Relaxed structures from a DFT study of interstitial K at the 90° Shockley partial in Si (Fd-3m)

They can include metastable forms and reference structures, such as a clean host or a free molecule. Learned potentials proposed many of the starting structures, and made any amorphous part.

The defect in the dipole's cell (KSi576, charge +1), relaxed in r2SCAN:
577
Lattice="18.8433 -18.9121 -0.0004 21.0148 18.9121 -0.0003 0 0 15.3992" pbc="T T T"
Si 16.456 -12.988 0.039
Si 23.081 -12.988 0.045
Si 18.673 -12.2 0.036
Si 25.253 -12.154 0.04
Si 11.93 -9.852 0.031
Si 18.64 -9.84 0
Si 14.169 -9.051 0
Si 9.706 -5.792 0.049
Si 31.941 -3.047 0.039
Si 30.745 3.375 0.043
Si 30.72 5.796 0.041
Si 26.23 6.648 0.008
Si 32.952 6.66 0.041
Si 26.26 9.041 0.025
Si 21.785 9.855 0.004
Si 28.495 9.851 0.038
Si 21.76 12.214 0.029
Si 17.364 12.985 0.013
Si 23.973 13.007 0.045
Si 17.287 15.336 0.04
Si 21.008 -16.148 0.089
Si 16.557 -15.347 0.072
Si 7.477 -6.66 0.053
Si 9.695 -3.375 0.069
Si 5.076 -2.745 0.101
Si 37.979 -0.394 0.129
Si 35.728 0.399 0.139
Si 35.359 2.753 0.072
Si 8.64 2.902 0.131
Si 4.34 3.572 0.097
Si 23.881 15.365 0.078
Si 19.452 16.16 0.062
Si 29.299 -1.336 0.171
Si 31.576 -0.754 0.169
Si 4.744 -0.389 0.246
Si 2.49 0.408 0.164
Si 9.084 0.624 0.532
Si 11.348 0.63 1.43
Si 15.724 -0.398 1.701
Si 13.145 -3.476 1.829
Si 26.47 -3.543 1.826
Si 28.711 -2.887 1.829
Si 15.443 -2.744 1.829
Si 22.469 -0.389 1.825
Si 17.981 0.394 1.772
Si 24.771 0.411 1.83
Si 18.271 2.741 1.831
Si 11.767 2.912 1.788
Si 13.98 3.597 1.81
Si 14.048 5.935 1.844
Si 15.293 -9.841 1.929
Si 21.952 -9.835 1.924
Si 28.516 -9.791 1.875
Si 17.527 -9.055 1.921
Si 24.148 -9.023 1.917
Si 30.751 -6.783 1.858
Si 17.562 -6.692 1.884
Si 24.172 -6.675 1.885
Si 32.961 -6.062 1.927
Si 13.083 -5.857 1.882
Si 19.798 -5.899 1.882
Si 26.378 -5.891 1.868
Si 19.91 -3.54 1.85
Si 22.155 -2.733 1.856
Si 24.963 2.756 1.886
Si 20.506 3.553 1.854
Si 27.352 5.828 1.938
Si 20.622 5.911 1.881
Si 16.256 6.695 1.869
Si 22.854 6.706 1.899
Si 9.681 6.803 1.867
Si 16.288 9.035 1.898
Si 22.896 9.069 1.925
Si 11.9 9.808 1.858
Si 18.481 9.848 1.913
Si 25.126 9.858 1.935
Si 18.455 12.2 1.941
Si 17.7 -16.139 2.001
Si 19.896 -15.343 2.006
Si 13.086 -13.02 1.974
Si 19.789 -12.988 1.967
Si 15.318 -12.213 1.96
Si 21.987 -12.19 1.964
Si 10.814 -9.031 1.959
Si 10.827 -6.624 1.961
Si 6.322 -5.884 1.98
Si 32.972 -3.756 1.983
Si 6.25 -3.511 2.015
Si 35.057 -2.787 1.977
Si 8.469 -2.647 2.028
Si 31.952 2.652 2.009
Si 5.435 2.772 2.033
Si 27.269 3.422 1.956
Si 34.184 3.517 1.998
Si 7.562 3.666 2.043
Si 7.503 5.998 1.972
Si 29.6 6.619 1.965
Si 29.61 9.029 1.962
Si 25.109 12.227 1.963
Si 20.649 13.002 1.957
Si 20.554 15.357 1.989
Si 22.747 16.156 2.008
Si 1.43 -0.396 2.081
Si 34.671 -0.44 2.062
Si 32.386 0.27 2.141
Si 39.045 0.415 2.051
Si 5.805 0.425 2.2
K 29.28 0.619 2.274
Si 8.083 -0.31 2.389
Si 12.364 -0.304 3.423
Si 14.654 0.405 3.6
Si 12.024 -2.647 3.745
Si 19.058 -0.402 3.695
Si 21.307 0.411 3.711
Si 14.986 2.749 3.727
Si 10.767 3.76 3.739
Si 25.229 -9.812 3.846
Si 14.169 -9.05 3.85
Si 20.855 -9.045 3.845
Si 27.424 -9.028 3.802
Si 14.197 -6.669 3.811
Si 20.887 -6.688 3.812
Si 27.434 -6.702 3.793
Si 29.655 -6.029 3.768
Si 16.451 -5.904 3.802
Si 23.102 -5.881 3.811
Si 29.737 -3.717 3.772
Si 16.548 -3.542 3.759
Si 23.219 -3.528 3.784
Si 18.808 -2.754 3.764
Si 25.449 -2.735 3.781
Si 21.587 2.761 3.776
Si 17.208 3.535 3.757
Si 23.844 3.561 3.803
Si 17.32 5.89 3.791
Si 23.958 5.923 3.823
Si 10.775 6.065 3.778
Si 12.993 6.74 3.772
Si 19.532 6.698 3.808
Si 26.209 6.701 3.833
Si 13.004 9.06 3.788
Si 19.573 9.056 3.836
Si 15.21 9.809 3.832
Si 21.009 -16.147 3.94
Si 16.559 -15.347 3.919
Si 16.457 -12.988 3.89
Si 23.084 -12.984 3.895
Si 18.673 -12.2 3.886
Si 25.256 -12.148 3.891
Si 11.929 -9.85 3.883
Si 18.639 -9.84 3.85
Si 7.478 -6.653 3.9
Si 9.707 -5.787 3.897
Si 9.697 -3.371 3.917
Si 31.908 -2.973 3.891
Si 25.711 -0.392 3.85
Si 35.364 2.754 3.928
Si 4.341 3.574 3.947
Si 30.716 5.801 3.902
Si 32.95 6.662 3.9
Si 26.25 9.077 3.854
Si 21.786 9.854 3.852
Si 28.494 9.861 3.884
Si 15.192 12.134 3.871
Si 21.761 12.213 3.88
Si 17.358 12.989 3.87
Si 23.974 13.004 3.893
Si 17.281 15.34 3.916
Si 23.881 15.363 3.928
Si 19.449 16.159 3.92
Si 5.076 -2.745 3.951
Si 37.971 -0.395 3.964
Si 2.489 0.408 4.02
Si 35.719 0.399 3.984
Si 8.641 2.9 3.98
Si 30.716 3.383 3.954
Si 31.551 -0.696 4.144
Si 4.743 -0.39 4.1
Si 28.309 2.771 4.057
Si 9.086 0.622 4.38
Si 27.71 0.535 4.83
Si 11.352 0.63 5.278
Si 29.561 -0.657 5.481
Si 15.729 -0.397 5.548
Si 17.987 0.392 5.619
Si 11.768 2.911 5.638
Si 28.521 -9.79 5.719
Si 30.749 -6.786 5.701
Si 17.554 -6.695 5.733
Si 24.182 -6.672 5.736
Si 13.086 -5.854 5.732
Si 19.785 -5.904 5.729
Si 26.391 -5.883 5.722
Si 13.148 -3.474 5.678
Si 19.889 -3.547 5.695
Si 26.488 -3.534 5.706
Si 28.723 -2.849 5.677
Si 15.447 -2.743 5.678
Si 22.12 -2.737 5.697
Si 22.283 -0.381 5.672
Si 24.491 0.427 5.676
Si 18.27 2.739 5.679
Si 24.909 2.779 5.747
Si 13.981 3.598 5.659
Si 20.502 3.552 5.703
Si 14.048 5.937 5.696
Si 20.623 5.91 5.731
Si 16.258 6.691 5.721
Si 22.852 6.711 5.75
Si 9.684 6.804 5.713
Si 11.907 9.81 5.71
Si 13.095 -13.022 5.825
Si 19.788 -12.989 5.817
Si 15.32 -12.21 5.811
Si 21.986 -12.19 5.814
Si 15.293 -9.84 5.779
Si 21.953 -9.834 5.774
Si 17.524 -9.056 5.77
Si 10.817 -9.019 5.809
Si 24.15 -9.021 5.767
Si 10.829 -6.616 5.811
Si 32.938 -6.005 5.793
Si 6.323 -5.884 5.831
Si 35.027 -2.766 5.84
Si 34.184 3.517 5.847
Si 7.506 5.998 5.821
Si 27.295 6.005 5.802
Si 29.59 6.649 5.819
Si 16.289 9.031 5.754
Si 29.612 9.048 5.813
Si 22.896 9.072 5.775
Si 18.481 9.848 5.764
Si 25.127 9.859 5.79
Si 18.453 12.201 5.794
Si 25.11 12.227 5.814
Si 20.648 13.004 5.808
Si 20.555 15.36 5.844
Si 17.696 -16.141 5.852
Si 19.894 -15.345 5.856
Si 32.906 -3.681 5.853
Si 6.253 -3.511 5.864
Si 8.471 -2.647 5.878
Si 1.413 -0.397 5.931
Si 34.723 -0.409 5.947
Si 39.017 0.41 5.906
Si 31.966 2.642 5.858
Si 5.438 2.772 5.883
Si 7.565 3.666 5.892
Si 27.159 3.679 5.855
Si 22.748 16.156 5.859
Si 32.469 0.307 6.038
Si 5.811 0.425 6.049
Si 8.088 -0.309 6.239
Si 27.67 0.515 7.235
Si 12.365 -0.304 7.273
Si 14.655 0.404 7.449
Si 27.419 -9.05 7.648
Si 27.426 -6.732 7.638
Si 29.649 -6.083 7.627
Si 29.673 -3.793 7.599
Si 16.545 -3.544 7.613
Si 23.188 -3.532 7.624
Si 18.805 -2.756 7.62
Si 25.398 -2.721 7.612
Si 12.025 -2.647 7.595
Si 19.022 -0.402 7.572
Si 25.513 -0.362 7.606
Si 21.249 0.419 7.603
Si 14.986 2.747 7.576
Si 21.564 2.766 7.64
Si 17.209 3.53 7.607
Si 10.768 3.761 7.589
Si 17.322 5.883 7.64
Si 10.776 6.067 7.627
Si 12.995 6.743 7.626
Si 13.003 9.065 7.641
Si 16.458 -12.989 7.74
Si 23.082 -12.989 7.744
Si 18.672 -12.2 7.736
Si 25.253 -12.155 7.739
Si 11.927 -9.853 7.731
Si 18.637 -9.842 7.699
Si 25.224 -9.823 7.694
Si 14.166 -9.052 7.699
Si 20.851 -9.048 7.693
Si 14.194 -6.671 7.662
Si 20.878 -6.692 7.658
Si 16.448 -5.906 7.653
Si 23.09 -5.885 7.652
Si 9.709 -5.784 7.748
Si 31.772 -2.863 7.734
Si 28.321 2.757 7.686
Si 30.701 3.368 7.75
Si 23.815 3.574 7.665
Si 30.708 5.789 7.741
Si 23.948 5.936 7.683
Si 19.533 6.697 7.658
Si 32.942 6.658 7.742
Si 26.186 6.751 7.73
Si 19.575 9.054 7.685
Si 26.239 9.11 7.735
Si 15.206 9.821 7.68
Si 21.787 9.855 7.703
Si 28.493 9.867 7.741
Si 15.185 12.152 7.713
Si 21.763 12.213 7.729
Si 17.356 12.995 7.721
Si 23.976 13.004 7.745
Si 21.008 -16.149 7.789
Si 16.56 -15.347 7.772
Si 7.479 -6.649 7.753
Si 9.699 -3.369 7.768
Si 5.079 -2.745 7.8
Si 37.974 -0.393 7.848
Si 35.367 2.754 7.778
Si 8.643 2.901 7.83
Si 4.339 3.571 7.796
Si 17.272 15.347 7.758
Si 23.886 15.363 7.778
Si 19.444 16.161 7.773
Si 31.197 -0.573 7.858
Si 4.744 -0.39 7.945
Si 2.489 0.406 7.864
Si 35.725 0.402 7.878
Si 9.089 0.623 8.231
Si 28.943 -0.541 8.907
Si 11.355 0.629 9.129
Si 28.628 -2.837 9.444
Si 15.713 -0.398 9.409
Si 26.431 -3.576 9.525
Si 13.145 -3.476 9.53
Si 15.442 -2.745 9.531
Si 22.3 -0.381 9.531
Si 17.962 0.393 9.489
Si 24.513 0.436 9.535
Si 18.261 2.739 9.538
Si 11.769 2.911 9.488
Si 13.984 3.592 9.51
Si 14.051 5.93 9.544
Si 15.291 -9.843 9.628
Si 21.946 -9.841 9.623
Si 28.521 -9.793 9.569
Si 17.523 -9.058 9.62
Si 24.142 -9.032 9.614
Si 30.748 -6.788 9.558
Si 17.554 -6.695 9.583
Si 24.161 -6.688 9.578
Si 32.923 -5.969 9.621
Si 13.083 -5.857 9.583
Si 19.786 -5.904 9.58
Si 26.366 -5.914 9.553
Si 32.873 -3.629 9.646
Si 19.892 -3.547 9.552
Si 22.126 -2.737 9.553
Si 24.921 2.772 9.581
Si 27.219 3.539 9.613
Si 20.49 3.557 9.565
Si 20.617 5.914 9.587
Si 27.313 5.907 9.628
Si 16.26 6.686 9.567
Si 22.845 6.716 9.608
Si 9.684 6.802 9.564
Si 16.293 9.025 9.592
Si 22.894 9.077 9.631
Si 11.906 9.808 9.57
Si 18.484 9.845 9.612
Si 18.458 12.198 9.637
Si 17.702 -16.14 9.702
Si 19.897 -15.345 9.707
Si 13.086 -13.026 9.668
Si 19.788 -12.99 9.666
Si 15.314 -12.214 9.658
Si 21.985 -12.194 9.663
Si 10.813 -9.027 9.658
Si 10.827 -6.622 9.661
Si 6.323 -5.881 9.684
Si 6.254 -3.509 9.716
Si 35.009 -2.758 9.677
Si 8.473 -2.646 9.729
Si 31.943 2.638 9.68
Si 5.436 2.772 9.732
Si 34.169 3.513 9.684
Si 7.563 3.666 9.741
Si 7.505 5.997 9.671
Si 29.589 6.627 9.662
Si 29.609 9.033 9.662
Si 25.119 9.877 9.661
Si 25.107 12.239 9.677
Si 20.653 13 9.657
Si 20.56 15.356 9.688
Si 22.752 16.154 9.709
Si 1.436 -0.398 9.785
Si 34.592 -0.418 9.776
Si 32.266 0.27 9.797
Si 39.053 0.415 9.757
Si 5.808 0.425 9.898
Si 8.086 -0.309 10.088
Si 27.927 0.33 10.943
Si 12.363 -0.305 11.13
Si 14.652 0.402 11.313
Si 29.675 -3.695 11.399
Si 12.024 -2.648 11.447
Si 19.029 -0.402 11.427
Si 25.678 -0.385 11.363
Si 14.984 2.746 11.432
Si 10.767 3.758 11.438
Si 18.637 -9.841 11.549
Si 25.226 -9.816 11.542
Si 14.166 -9.053 11.549
Si 20.852 -9.048 11.543
Si 27.423 -9.04 11.496
Si 14.194 -6.672 11.512
Si 20.881 -6.69 11.509
Si 27.424 -6.718 11.478
Si 29.634 -6.014 11.454
Si 16.448 -5.906 11.504
Si 23.095 -5.885 11.5
Si 16.543 -3.544 11.464
Si 23.206 -3.531 11.479
Si 18.803 -2.756 11.472
Si 25.432 -2.735 11.452
Si 21.261 0.417 11.455
Si 28.375 2.64 11.47
Si 21.576 2.764 11.487
Si 17.206 3.531 11.465
Si 23.832 3.57 11.503
Si 17.32 5.884 11.493
Si 23.953 5.928 11.53
Si 10.775 6.063 11.476
Si 12.996 6.731 11.474
Si 19.531 6.696 11.515
Si 13.008 9.049 11.486
Si 19.574 9.054 11.538
Si 15.208 9.814 11.51
Si 15.191 12.144 11.522
Si 21.01 -16.147 11.64
Si 16.556 -15.347 11.617
Si 16.456 -12.989 11.586
Si 23.084 -12.986 11.594
Si 18.671 -12.201 11.585
Si 25.255 -12.15 11.589
Si 11.927 -9.855 11.58
Si 7.478 -6.655 11.603
Si 9.707 -5.789 11.598
Si 9.698 -3.372 11.619
Si 31.817 -2.883 11.599
Si 35.36 2.755 11.612
Si 30.721 3.359 11.586
Si 4.341 3.573 11.647
Si 30.713 5.781 11.589
Si 26.207 6.698 11.555
Si 32.944 6.656 11.589
Si 26.25 9.074 11.576
Si 21.786 9.854 11.559
Si 28.494 9.858 11.588
Si 21.763 12.213 11.582
Si 17.359 12.991 11.56
Si 23.975 13.006 11.605
Si 17.277 15.343 11.584
Si 23.885 15.364 11.633
Si 19.446 16.16 11.609
Si 5.079 -2.745 11.652
Si 37.966 -0.394 11.662
Si 2.497 0.409 11.72
Si 35.712 0.401 11.66
Si 8.64 2.901 11.679
Si 4.749 -0.389 11.8
Si 31.35 -0.595 11.854
Si 9.084 0.623 12.08
Si 29.069 -0.55 12.737
Si 11.347 0.63 12.98
Si 15.727 -0.399 13.267
Si 24.622 0.418 13.314
Si 11.765 2.911 13.339
Si 28.518 -9.794 13.416
Si 30.751 -6.788 13.367
Si 17.558 -6.693 13.434
Si 24.168 -6.679 13.429
Si 13.084 -5.858 13.433
Si 19.791 -5.901 13.43
Si 26.379 -5.908 13.402
Si 26.462 -3.563 13.395
Si 13.146 -3.477 13.381
Si 19.897 -3.544 13.399
Si 28.686 -2.83 13.351
Si 15.445 -2.745 13.384
Si 22.133 -2.735 13.396
Si 22.373 -0.384 13.351
Si 17.986 0.391 13.351
Si 18.271 2.739 13.39
Si 24.943 2.757 13.414
Si 20.505 3.55 13.417
Si 27.25 3.471 13.411
Si 13.979 3.594 13.363
Si 14.048 5.931 13.397
Si 20.624 5.908 13.439
Si 16.255 6.693 13.415
Si 9.683 6.801 13.413
Si 16.288 9.033 13.436
Si 11.903 9.804 13.402
Si 17.693 -16.14 13.549
Si 13.094 -13.018 13.516
Si 19.787 -12.989 13.516
Si 15.32 -12.209 13.507
Si 21.985 -12.192 13.513
Si 15.294 -9.839 13.478
Si 21.949 -9.837 13.472
Si 17.526 -9.055 13.47
Si 10.813 -9.031 13.507
Si 24.147 -9.026 13.464
Si 10.827 -6.625 13.511
Si 32.951 -6.038 13.454
Si 6.323 -5.886 13.533
Si 32.934 -3.723 13.462
Si 35.039 -2.78 13.516
Si 31.97 2.65 13.535
Si 34.188 3.523 13.535
Si 27.332 5.859 13.463
Si 7.504 5.998 13.52
Si 29.593 6.62 13.506
Si 22.855 6.705 13.46
Si 29.609 9.028 13.511
Si 22.898 9.067 13.482
Si 18.481 9.848 13.461
Si 25.131 9.847 13.506
Si 18.456 12.2 13.483
Si 25.112 12.219 13.525
Si 20.649 13.004 13.505
Si 20.556 15.36 13.532
Si 19.892 -15.345 13.556
Si 6.252 -3.513 13.566
Si 8.47 -2.648 13.579
Si 1.419 -0.394 13.628
Si 34.709 -0.424 13.606
Si 39.025 0.412 13.595
Si 5.438 2.772 13.583
Si 7.564 3.667 13.591
Si 22.747 16.16 13.556
Si 32.457 0.309 13.669
Si 5.812 0.426 13.75
Si 8.087 -0.31 13.94
Si 27.988 0.365 14.72
Si 12.357 -0.306 14.975
Si 25.736 -0.381 15.194
Si 14.645 0.403 15.155
Si 27.418 -9.054 15.349
Si 27.399 -6.733 15.338
Si 29.633 -6.136 15.294
Si 29.751 -3.824 15.314
Si 16.552 -3.541 15.315
Si 23.207 -3.524 15.324
Si 18.816 -2.753 15.323
Si 25.432 -2.724 15.301
Si 12.021 -2.649 15.296
Si 19.087 -0.403 15.277
Si 21.353 0.403 15.306
Si 14.984 2.746 15.279
Si 28.4 2.665 15.338
Si 21.601 2.756 15.336
Si 17.205 3.537 15.31
Si 10.765 3.762 15.289
Si 17.318 5.892 15.34
Si 10.774 6.068 15.328
Si 12.992 6.742 15.323
Si 13.002 9.064 15.333
Si 25.22 -9.821 15.394
Si 20.856 -9.045 15.394
Si 14.198 -6.67 15.362
Si 20.887 -6.687 15.359
Si 16.453 -5.904 15.354
Si 23.103 -5.88 15.353
Si 23.862 3.546 15.354
Si 23.967 5.908 15.38
Si 19.53 6.7 15.36
Si 19.572 9.057 15.385
Si 15.21 9.806 15.365
Si 15.199 12.13 15.387
